Simulation summary

Compound & Case & Theory & Remark & E$_{slab}$+ads − E$_{slab}$ − E$_{ads}$,free [eV] & E(adsorbate/surface) − E(surface) − ½E(Cl$_2$) [eV] \\
\hline
atomic Cl adsorbed on TiN(111), with a full layer of O in the places of the next N, and H on one O in three & surface coverage 1.08 /nm² & vdW-DF2 & not checked against measurements; an idealized termination; a bond of the surface opens & -3.22 & -2.09 \\